Calculated properties

1. ordered SnS1.5Se0.5 [P2/m]: LDA (VWN) (remark: doubtful: it includes the strain energy of another functional's geometry) energy relative to the P21/m ordering 1.119 meV per atom
2. ordered InSe0.5S0.5 [P2/m]: MACE-MPA-0+D3(BJ) (machine-learned potential) energy relative to the P21/m ordering -0.035 meV per atom
3. PtSTe [Cm], Pm order with 50% unlike pairs: DFT (LDA) (remark: doubtful: it includes the strain energy of another functional's geometry) energy relative to the P21/m ordering -16.88 meV per atom
4. ordered Zr0.25Ti0.75Si [Pmc2_1], Pmc21 atomic arrangement with 40% mixed pairs: rSCAN (remark: doubtful: it includes the strain energy of another functional's geometry) energy relative to the P21/m ordering -2.328 meV per atom
5. C4Ta3V [C2/m], C2/m ordered phase: SevenNet-0 (machine-learned potential) energy relative to the P21/m ordering 7.164 meV per atom
6. HfZr2N3 [C2/m]: PBE+rVV10L (remark: doubtful: it includes the strain energy of another functional's geometry) energy relative to the P21/m ordering 0.500 meV per atom